First-principles data

Calculations on In3TlNa2I6 (C2/m, #12) with r²SCAN+rVV10 yield a mean Bader effective charge QB of Na of 0.87 e, a mean Bader effective charge QB of Tl of 0.57 e, a mean Bader effective charge QB of In of 0.64 e and a mean Bader effective charge QB of I of -0.70 e.
With r²SCAN, we obtain for Zr3NiCuAuAl3 (P-6) a mean Bader effective charge QB of Zr of 1.54 e, a mean Bader effective charge QB of Ni of -2.88 e, a mean Bader effective charge QB of Cu of -2.09 e, a mean Bader effective charge QB of Au of -2.86 e and a mean Bader effective charge QB of Al of 1.07 e.
With r²SCAN+rVV10, we obtain for CaN2Br2 (C2/m) a mean Bader effective charge QB of Ca of 1.56 e, a mean Bader effective charge QB of N of -0.01 e and a mean Bader effective charge QB of Br of -0.77 e.
With r²SCAN, we obtain for PtZnMgO4 (Imma, #74) a mean Bader effective charge QB of Mg of 1.75 e, a mean Bader effective charge QB of Zn of 1.33 e, a mean Bader effective charge QB of Pt of 1.56 e and a mean Bader effective charge QB of O of -1.16 e.
Calculations on CeLi2Rb2Te4 (C2/m, #12) with r²SCAN+rVV10 yield a mean Bader effective charge QB of Rb of 0.79 e, a mean Bader effective charge QB of Li of 0.87 e, a mean Bader effective charge QB of Ce of 1.71 e and a mean Bader effective charge QB of Te of -1.26 e.
With r²SCAN, we obtain for FrKHfO3 (Cmcm) a mean Bader effective charge QB of Fr of 0.84 e, a mean Bader effective charge QB of K of 0.83 e, a mean Bader effective charge QB of Hf of 2.54 e and a mean Bader effective charge QB of O of -1.40 e.
Calculations on Sc4O5 (I4/m, #87) with r²SCAN yield a mean Bader effective charge QB of Sc of 1.84 e and a mean Bader effective charge QB of O of -1.47 e.
Calculations on Ag3Pt (P-6m2, #187) with r²SCAN yield a mean Bader effective charge QB of Pt of -0.25 e and a mean Bader effective charge QB of Ag of 0.08 e.
With r²SCAN, we obtain for Heusler ScNi2Sn (Fm-3m) a mean Bader effective charge QB of Sc of 1.51 e, a mean Bader effective charge QB of Ni of -0.67 e and a mean Bader effective charge QB of Sn of -0.17 e.
Calculations on Cu9Pd2Rh (P4/mmm, #123) with r²SCAN yield a mean Bader effective charge QB of Rh of -0.39 e, a mean Bader effective charge QB of Pd of -0.40 e and a mean Bader effective charge QB of Cu of 0.13 e.
Calculations on hcp Xe with r²SCAN+rVV10 yield a mean Bader effective charge QB of Xe of 0.00 e.
Calculations on Co5Ni3 (Cmmm) with r²SCAN yield a mean Bader effective charge QB of Co of 0.10 e and a mean Bader effective charge QB of Ni of -0.17 e.